Computed values

## 4H-SiC (space group P6₃mc) in which Ti replaces 6.25% of the C atoms (3.0×10²¹ cm⁻³), periodic array of neutral dopants, site beside 4 Si (quasi-cubic), at the undoped r2SCAN lattice, site symmetry m, no spin-orbit coupling
LAK on r2SCAN geometries results
remark: not checked against measurements; the structure may be peculiar to so small a cell; the conduction band edge is ill-defined
ΔE of the fourth-lowest split CBM level relative to the undoped CBM: 0.021 eV
CB-edge spectral weight in the fourth-lowest split level: 8 %
shift on doping of the fifth-lowest level into which the conduction band edge splits: 0.638 eV
spectral weight of the fifth-lowest level into which the conduction band edge splits: 8 %

## substitutionally doped 2H-WS2 (P63/mmc, Cl on S, site fraction 6.25%, N_Cl = 2.3×10²¹ cm⁻³), bulk layered crystal, periodic array of neutral dopants, at the undoped r2SCAN+rVV10 lattice, site symmetry 3m, no spin-orbit coupling
HSE06 on r2SCAN+rVV10 geometries results
remark: not checked against measurements; another form is close in energy, and other methods may prefer it
ΔE of the fourth-lowest split CBM level relative to the undoped CBM: 0.073 eV
CB-edge spectral weight in the fourth-lowest split level: 8 %